DFT results

compound; space group; method; result
AgCrSnSe4; Imma, orthorhombic; r²SCAN; "⟨q_Bader⟩(Ag) 0.35 e; ⟨q_Bader⟩(Cr) 1.28 e; ⟨q_Bader⟩(Sn) 1.37 e; ⟨q_Bader⟩(Se) -0.75 e"
Cu2CdSiTeS3; Cm, monoclinic; r²SCAN; "⟨q_Bader⟩(Cu) 0.46 e; ⟨q_Bader⟩(Cd) 0.86 e; ⟨q_Bader⟩(Si) 2.19 e; ⟨q_Bader⟩(Te) -0.52 e; ⟨q_Bader⟩(S) -1.15 e"
InSb4Te7; P-3m1, trigonal; r2SCAN+rVV10; "⟨q_Bader⟩(In) 0.69 e; ⟨q_Bader⟩(Sb) 0.59 e; ⟨q_Bader⟩(Te) -0.43 e"
C7H6BrCl; Pna2_1, orthorhombic; r2SCAN+rVV10; "⟨q_Bader⟩(C) -0.01 e; ⟨q_Bader⟩(H) 0.08 e; ⟨q_Bader⟩(Br) -0.09 e; ⟨q_Bader⟩(Cl) -0.32 e"
CaRhSn2; Cmcm, orthorhombic; r²SCAN; "⟨q_Bader⟩(Ca) 1.37 e; ⟨q_Bader⟩(Rh) -1.17 e; ⟨q_Bader⟩(Sn) -0.10 e"
TiMo; Amm2; r²SCAN; "⟨q_Bader⟩(Ti) 0.91 e; ⟨q_Bader⟩(Mo) -0.91 e"
Mo5O12F3; P1; r2SCAN+U; "⟨q_Bader⟩(Mo) 2.84 e; ⟨q_Bader⟩(O) -1.00 e; ⟨q_Bader⟩(F) -0.73 e"
Y3IrSe2; Fddd, orthorhombic; r²SCAN; "⟨q_Bader⟩(Y) 1.77 e; ⟨q_Bader⟩(Ir) -2.38 e; ⟨q_Bader⟩(Se) -1.47 e"